First-principles data

r2SCAN+rVV10 run on 6-atom tungsten cluster on the bare (001) face of β-Mo2N, most stable cluster geometry obtained, surface reaction not included (remark: this method missed its lab check; rests on an intact structure that is metastable against reacting with the surface; the slab's magnetism may be an artefact) finished: island binding energy per atom with respect to well-separated adatoms (> 0 if bound) = 1.13 eV, ΔE for detaching one adatom to infinite separation on the surface = 1.44 eV, E_form per atom (vs. bulk metal) = 1.90 eV, Eb/n relative to isolated gas-phase atoms (positive = bound) = 6.45 eV, binding energy relative to separate adsorbed clusters of 4 and 2 atoms (positive if bound) = 2.23 eV, binding energy relative to separate adsorbed clusters of 3 and 3 atoms (positive if bound) = 2.62 eV
DFT-PBEsol run on adsorbed gold cluster of 4 atoms on clean GaN(10-10), most stable cluster geometry obtained, surface reaction not included (remark: the same calculation in r2SCAN+rVV10 missed its lab check; a larger cell may hold a lower, longer shape) finished: island binding energy per atom with respect to well-separated adatoms (> 0 if bound) = 0.86 eV, ΔE for detaching one adatom to infinite separation on the surface = 1.38 eV, E_form per atom (vs. bulk metal) = 0.76 eV, Eb/n relative to isolated gas-phase atoms (positive = bound) = 2.97 eV, binding energy relative to separate adsorbed clusters of 2 and 2 atoms (positive if bound) = 0.60 eV